| compound | space group | system | functional | remark | surface energy [J/m2] |
|---|---|---|---|---|---|
| VGeO4 | I4_1md, #109 | (110) face, d_slab = 4.4 Å | CHGNet 0.3.0 (machine-learned potential) | - | 0.50 |
| half-Heusler YbPtSb | - | (110) face, d_slab = 4.6 Å | SOGGA | doubtful: it includes the strain energy of another functional's geometry | 0.86 |
| LaZnAl intermetallic | C2/m, #12 | (100) face, d_slab = 7.6 Å | PBEsol | - | 1.32 |
| Mn5Fe2Ni3 intermetallic | P4/mmm, #123 | (101) face, d_slab = 11.2 Å | MEAM (force field) | - | 1.78 |
| RuCoNi2 intermetallic | P-6m2, #187 | (11-20) face, d_slab = 6.4 Å | WC | doubtful: it includes the strain energy of another functional's geometry | 3.05 |
| NiAs-type aluminum phosphide | P6_3/mmc, #194 | (11-20) face, d_slab = 8.9 Å | r2SCAN | - | 1.06 |
| Ca3Mg2In3 | Immm | (100) surface, 11.7 Å film | mBEEF | doubtful: it includes the strain energy of another functional's geometry | 0.89 |
| Ba4InO | I41/a | (001) surface, 13.5 Å film | SevenNet-0 (machine-learned potential) | - | 0.12 |
| Ba2PdPH | P21/m | (010) surface, 8.8 Å film | AM05 | - | 0.65 |
| VCr3 intermetallic | Cmcm, #63 | (001) face, d_slab = 8.1 Å | HSE06 | doubtful: it includes the strain energy of another functional's geometry | 3.62 |
| Mn5Rh intermetallic | P-62m, #189 | (10-10) face, d_slab = 3.8 Å | SevenNet-0 (machine-learned potential) | doubtful: the cells may differ in a second way, such as a distortion that only some of them made, so their differences needn't come from the stated change | 2.57 |
| Y4ScCu5 intermetallic | P4/mmm, #123 | (110) face, d_slab = 9.6 Å | PET-MAD-S 1.6 (machine-learned potential) | - | 1.07 |